When Pm-3m TlCl(100) deposited on I-4 Cu2ZnSnS4(001), fit 2 is calculated with r²SCAN+rVV10, the interfacial work of separation is 0.516 J m-2, the minimum distance across the interface d_min is 2.24 Å and the interface dipole potential is -1.29 eV.

When R-3 CrI3(0001) on P63/mmc WSe2(0001) is calculated with r²SCAN+rVV10, the interfacial work of separation is 0.278 J m-2, the minimum distance across the interface d_min is 3.79 Å and the interface dipole potential is -0.0321 eV.

When P6222 NbGe2(10-10) deposited on R-3m B(11-20), fit 2 is calculated with r²SCAN+rVV10 (remark: this method failed a lab check: work of separation), the interfacial work of separation is 3.05 J m-2.

We ran r²SCAN+rVV10 on Cmc21 MoP2(010) on C2/m GaTe(20-1) (remark: this method failed a lab check: work of separation) and found that its interfacial work of separation is 0.252 J m-2.

When I4/mmm In(101) deposited on R-3m Ba3P2O8(0001) is calculated with r²SCAN+rVV10 (remark: this method failed a lab check: work of separation), the interfacial work of separation is 0.326 J m-2.

When R-3m KYS2(0001) deposited on I41/amd TbPO4(100) is calculated with r²SCAN+rVV10, the interfacial work of separation is 0.212 J m-2, the minimum distance across the interface d_min is 2.84 Å and the interface dipole potential is -0.550 eV.

When P63/mmc La(0001) deposited on I-4 Ni3P(110) is calculated with r²SCAN+rVV10, the interfacial work of separation is 3.04 J m-2, the minimum distance across the interface d_min is 2.58 Å and the ΔΦ (La relative to Ni3P) is -1.47 eV.

We ran r²SCAN+rVV10 on R-3c RhF3(0001) deposited on I4122 CdAs2(100) and found that its interfacial work of separation is 2.39 J m-2, its minimum distance across the interface d_min is 1.87 Å and its interface dipole potential is 2.61 eV.

When Fm-3m SnTe(100) deposited on I4/mmm Cs2HgO2(001) is calculated with r²SCAN+rVV10, the interfacial work of separation is 0.253 J m-2, the minimum distance across the interface d_min is 4.10 Å and the interface dipole potential is 0.981 eV.

We ran r²SCAN+rVV10 on Fm-3m TaC(100) on R3m NiS(11-20) and found that its interfacial work of separation is 1.89 J m-2, its minimum distance across the interface d_min is 1.89 Å and its ΔΦ (TaC relative to NiS) is -1.96 eV.

We ran r²SCAN+rVV10 on Aea2 Si2CN4(100) on I-42d CuInSe2(110) and found that its interfacial work of separation is 0.803 J m-2, its minimum distance across the interface d_min is 2.11 Å and its interface dipole potential is 0.706 eV.

We ran r²SCAN+rVV10 on Pnma Cr3C2(001) on Cmcm ZrSi2(021) and found that its interfacial work of separation is 3.55 J m-2, its minimum distance across the interface d_min is 1.96 Å and its ΔΦ (Cr3C2 relative to ZrSi2) is -0.102 eV.

We ran r²SCAN+rVV10 on I4/mmm Bi2O2Te(103) deposited on F-43m GaAs(110) and found that its interfacial work of separation is 0.657 J m-2, its minimum distance across the interface d_min is 1.93 Å and its interface dipole potential is -0.448 eV.

We ran r²SCAN+rVV10 on P63/mmc MoSe2(0001) deposited on P-421m AgYTe2(100) and found that its interfacial work of separation is 0.196 J m-2, its minimum distance across the interface d_min is 3.65 Å and its interface dipole potential is 0.0957 eV.

We ran r²SCAN+rVV10 on P63/mmc ScTe(10-13) on Pnma ZrGe(001), fit 2 and found that its interfacial work of separation is 1.66 J m-2, its minimum distance across the interface d_min is 2.67 Å and its ΔΦ (ScTe relative to ZrGe) is -0.441 eV.

When P213 FeSi(100) deposited on Fm-3m ZrO2(111), fit 2 is calculated with r²SCAN+rVV10, the interfacial work of separation is 1.67 J m-2, the minimum distance across the interface d_min is 1.72 Å and the interface dipole potential is 0.105 eV.